[hybrid DFT (HSE06)] V₂Rb₃F₇ (I4/mmm): calculated band gap = 3.5 eV
[DFT (r2SCAN)] Ba5In5Si (P-6m2): plasma frequency = 1.95 eV, rms Fermi velocity = 3.62 ×10⁵ m/s, resistivity times mean free path = 50.2 ×10⁻¹⁶ Ω m², lowest plasma frequency = 1.64 eV, highest plasma frequency = 2.08 eV, resistivity times mean free path along best axis = 46.1 ×10⁻¹⁶ Ω m²
[r²SCAN+rVV10 shifted to the HSE06 gap] PdSe₆Cl₂ (P2₁/c): calculated onset above band gap = 0.15 eV, onset of direct absorption at 10 per μm = 2.58 eV, direct absorption at 589 nm = 1.2 per μm, efficiency of an ideal solar cell 0.5 μm thick by direct absorption = 19.6 %
[DFT (r2SCAN)] MgCo4Ge6 (I-42m): electrons per atom (filled shells, Co 3d) = 8.1, band centre from the Fermi level (filled shells, Co 3d) = -2.24 eV, electrons per atom (filled shells, Ge 4s) = 1.5, band centre from the Fermi level (filled shells, Ge 4s) = -9.14 eV, electrons per atom (filled shells, Ge 4p) = 2.8, band centre from the Fermi level (filled shells, Ge 4p) = -4.16 eV
[DFT (r2SCAN)] VK₃O₃S (P2₁/m): nearest neighbours (V–O) = 1.69 Å, nearest neighbours (V–S) = 2.24 Å, nearest neighbours (K–O) = 2.62 Å
[DFT (r2SCAN)] AgTeO₄ (C2/c): field gradient Vzz (Ag) = 4.48 ×10²¹ V/m², field gradient's asymmetry (Ag) = 0.48, field gradient Vzz (Te) = -6.00 ×10²¹ V/m², field gradient's asymmetry (Te) = 0.90
[DFT (r2SCAN)] LaYZnIn (F-43m): electrons per atom (filled shells, La 5d) = 2.6, band centre from the Fermi level (filled shells, La 5d) = -1.80 eV, electrons per atom (filled shells, La 4f) = 0.1, band centre from the Fermi level (filled shells, La 4f) = -0.92 eV, electrons per atom (filled shells, Y 4d) = 2.0, band centre from the Fermi level (filled shells, Y 4d) = -1.59 eV
[r²SCAN + spin-orbit coupling] SnSbO₄ (Cmmm): r2SCAN gap with the coupling = 0.61 eV
[DFT (r2SCAN)] SnRuLa (Pnma): calculated band gap = 0.0 eV
[r²SCAN+rVV10] K2TlUS4 (P2/m): nearest neighbours (U–S) = 2.52 Å, nearest neighbours (K–S) = 3.06 Å, nearest neighbours (Tl–S) = 3.08 Å
[DFT (r2SCAN)] Bi₂Mg₆PN (Fm3̄m): shear modulus = 41.6 GPa, Young's modulus = 103 GPa, Poisson ratio = 0.24, density = 5.07 g/cm³, hydrostatic bulk modulus = 65.4 GPa, universal anisotropy index = 0.07
[DFT (r2SCAN)] PtFe₃ (Fm3̄m): magnetisation = 2.11 T, spin polarisation at Fermi level = -54 % [observed: PtFe3 (Cu3Au type, Pm-3m): saturation moment per atom 2.24 μB (0 K, ordered state)]
[DFT (r2SCAN)] In₂YLa (Pmmm): largest spin moment within a sphere = 0.22 μB
[r²SCAN+rVV10] Sr₃GeBr₂ (Immm): energy of formation = -1.6 eV per atom
[r²SCAN+rVV10 shifted to the HSE06 gap] C₂₈H₁₀F₁₀ (P1̄): calculated onset above band gap = 0.03 eV, onset of direct absorption at 10 per μm = 3.61 eV, direct absorption at 589 nm = 0.00 per μm, efficiency of an ideal solar cell 0.5 μm thick by direct absorption = 2.5 %
[r²SCAN shifted to the HSE06 gap] Al3RhS6 (R-3): refractive index at long wavelengths = 2.92, electronic permittivity = 8.55, refractive index at 589 nm = 3.43, birefringence at long wavelengths = 0.307, birefringence at 589 nm = 0.517, onset of direct absorption at 1 per μm = 2.20 eV